Computed values

TaMoO4 in Cmmm; r2SCAN+U; B0: 228 GPa